{"compound": "Fm-3m TiC(100) on I-42m Ag2BaGeS4(001)", "method": "r²SCAN+rVV10", "shortest distance across [Å]": 2.29, "interface dipole [eV]": -0.19}
{"compound": "tetragonal FePt(100) grown on tetragonal HfO₂(001)", "method": "r²SCAN+rVV10", "shortest distance across [Å]": 1.98, "interface dipole [eV]": -0.59}